First-principles data

We ran DD-r²SCAN on a defect pair of an interstitial hydrogen atom and an interstitial fluorine atom in indium gallium zinc oxide (InGaZnO$_{4}$) (P2/m, no. 10) (cation-ordered structure, total magnetic moment 1 μB for q = +1 and 0 μB for q = 0) (remark: the same atoms are lower as another defect; such values missed their lab check) and found that its relaxation energy (charge +1, from the geometry of charge 0) is 1.18 eV, its Huang Rhys factor (charge +1, from the geometry of charge 0) is 37, its effective phonon energy (charge +1, along the +1/0 configuration coordinate) is 27 meV, its relaxation energy (charge 0, from the geometry of charge +1) is 1.48 eV, its Huang Rhys factor (charge 0, from the geometry of charge +1) is 42 and its effective phonon energy (charge 0, along the +1/0 configuration coordinate) is 32 meV.

We ran DD-r²SCAN on a defect pair of a nitrogen vacancy and substitutional tin on the gallium site in hexagonal GaN (spin state with total moment 1 μB for defect charge +1 and 0 μB for defect charge 0) (remark: a lower electronic state was found; such values missed their lab check) and found that its relaxation energy (charge +1, from the geometry of charge 0) is 0.79 eV, its Huang Rhys factor (charge +1, from the geometry of charge 0) is 38, its effective phonon energy (charge +1, along the +1/0 configuration coordinate) is 18 meV, its relaxation energy (charge 0, from the geometry of charge +1) is 0.74 eV, its Huang Rhys factor (charge 0, from the geometry of charge +1) is 29 and its effective phonon energy (charge 0, along the +1/0 configuration coordinate) is 22 meV.

When substitutional mercury on the silicon site in 4H-SiC (Si(h) site, total magnetization 2 μ_B (q = 0) and 1 μ_B (q = -1)) is calculated with r2SCAN meta-GGA (remark: such values missed their lab check), the relaxation energy (charge 0, from the geometry of charge -1) is 0.24 eV, the Huang Rhys factor (charge 0, from the geometry of charge -1) is 5.2, the effective phonon energy (charge 0, along the 0/-1 configuration coordinate) is 34 meV, the relaxation energy (charge -1, from the geometry of charge 0) is 0.25 eV, the Huang Rhys factor (charge -1, from the geometry of charge 0) is 5.0 and the effective phonon energy (charge -1, along the 0/-1 configuration coordinate) is 37 meV.

We ran HISS on Re on Si's site in diamond cubic Si (Fd-3m) (net spin 1 μB at charge 0 and 0 μB at charge -1) (remark: such values missed their lab check) and found that its relaxation energy (charge 0, from the geometry of charge -1) is 0.06 eV, its Huang Rhys factor (charge 0, from the geometry of charge -1) is 1.6, its effective phonon energy (charge 0, along the 0/-1 configuration coordinate) is 38 meV, its relaxation energy (charge -1, from the geometry of charge 0) is 0.06 eV, its Huang Rhys factor (charge -1, from the geometry of charge 0) is 1.6 and its effective phonon energy (charge -1, along the 0/-1 configuration coordinate) is 39 meV.

When substitutional nitrogen on the oxygen site in monoclinic HfO$_{2}$ (oxygen site having 3 hafnium neighbours, mean distance 2.08 Å, excess of spin-up over spin-down worth 1 μB at charge +2 and 0 μB at charge +1, charge +2 relaxed to a metastable form) is calculated with HISS (remark: one charge is never the lowest (negative U); such values missed their lab check), the relaxation energy (charge +2, from the geometry of charge +1) is 1.47 eV, the Huang Rhys factor (charge +2, from the geometry of charge +1) is 36, the effective phonon energy (charge +2, along the +2/+1 configuration coordinate) is 37 meV, the relaxation energy (charge +1, from the geometry of charge +2) is 1.49 eV, the Huang Rhys factor (charge +1, from the geometry of charge +2) is 35 and the effective phonon energy (charge +1, along the +2/+1 configuration coordinate) is 38 meV.

We ran HSE06 hybrid DFT on a defect pair of a nitrogen vacancy and substitutional magnesium on the silicon site in beta-Si$_{3}$N$_{4}$ (N site with 3 Si ligands, mean bond length 1.73 Å, net spin moment 0 μB when the charge is -1 and 1 μB when it is -2) (remark: such values missed their lab check) and found that its relaxation energy (charge -1, from the geometry of charge -2) is 0.96 eV, its Huang Rhys factor (charge -1, from the geometry of charge -2) is 23, its effective phonon energy (charge -1, along the -1/-2 configuration coordinate) is 36 meV, its relaxation energy (charge -2, from the geometry of charge -1) is 0.99 eV, its Huang Rhys factor (charge -2, from the geometry of charge -1) is 22 and its effective phonon energy (charge -2, along the -1/-2 configuration coordinate) is 38 meV.

When interstitial O in α-quartz SiO2 (P3221) (net spin 1 μB at charge +1 and 0 μB at charge 0, in a metastable form at charge +1) is calculated with DD-r²SCAN (remark: such values missed their lab check), the relaxation energy (charge +1, from the geometry of charge 0) is 1.90 eV, the Huang Rhys factor (charge +1, from the geometry of charge 0) is 44, the effective phonon energy (charge +1, along the +1/0 configuration coordinate) is 38 meV, the relaxation energy (charge 0, from the geometry of charge +1) is 2.08 eV, the Huang Rhys factor (charge 0, from the geometry of charge +1) is 45 and the effective phonon energy (charge 0, along the +1/0 configuration coordinate) is 42 meV.

When substitutional iridium on the aluminum site in corundum (Al$_{2}$O$_{3}$) (spin state with total moment 2 μB for defect charge -2 and 1 μB for defect charge -3) is calculated with r2SCAN meta-GGA (remark: one charge is never the lowest (negative U); the spin is unsure; such values missed their lab check), the relaxation energy (charge -2, from the geometry of charge -3) is 2.44 eV.

When Os on Zr's site in monoclinic ZrO2 (P21/c) (net spin 1 μB at charge +3 and 2 μB at charge +2) is calculated with DD-r²SCAN (remark: such values missed their lab check), the relaxation energy (charge +3, from the geometry of charge +2) is 0.84 eV, the Huang Rhys factor (charge +3, from the geometry of charge +2) is 18, the effective phonon energy (charge +3, along the +3/+2 configuration coordinate) is 37 meV, the relaxation energy (charge +2, from the geometry of charge +3) is 0.92 eV, the Huang Rhys factor (charge +2, from the geometry of charge +3) is 21 and the effective phonon energy (charge +2, along the +3/+2 configuration coordinate) is 38 meV.